Calculated properties

Task: estimate the r2SCAN result for ZrTi₂NbN₄ [P4mm, tetragonal] (remark: without LO-TO splitting).
Answer: top optical phonon 606 cm-1

Q: What does r2SCAN give for Ir₃Cu [P6̄m2, hexagonal]?
A: The elastic Debye temperature is 360.5 K.